Simulation summary

cubic Cs4SrCd3F12 (Im-3m, #229) by r2SCAN → conduction-band density-of-states effective mass 0.50 m_e, effective conduction band density of states (300 K) 8.9e+18 cm^-3, E_CB2 − E_CB1 2.09 eV, valence-band hole effective mass 1.3 m_e, m_dh* 1.2 m_e, VB effective density of states at 300 K 3.3e+19 cm^-3
SrZn2As2 (I4/mmm) by r2SCAN → conduction-band density-of-states effective mass 0.33 m_e, effective conduction band density of states (300 K) 4.8e+18 cm^-3, E_CB2 − E_CB1 0.75 eV, valence-band hole effective mass 0.28 m_e, m_dh* 0.57 m_e, VB effective density of states at 300 K 1.1e+19 cm^-3
monoclinic RbReO3S (P21/c, #14) by r2SCAN → conduction-band density-of-states effective mass 5.8 m_e, effective conduction band density of states (300 K) 3.5e+20 cm^-3, E_CB2 − E_CB1 0.00 eV, valence-band hole effective mass 4.6 m_e, m_dh* 11 m_e, VB effective density of states at 300 K 9.6e+20 cm^-3
monoclinic Ba2AlH7 (C2/c, #15) by r2SCAN → conduction-band density-of-states effective mass 2.6 m_e, effective conduction band density of states (300 K) 1.1e+20 cm^-3, E_CB2 − E_CB1 0.17 eV, valence-band hole effective mass 1.8 m_e, m_dh* 3.0 m_e, VB effective density of states at 300 K 1.3e+20 cm^-3